Q: What does r2SCAN give for Sc$_{3}$Sb$_{4}$ (space group P4/nmm)?
A: The magnetization M is 0.0 Bohr magnetons per atom.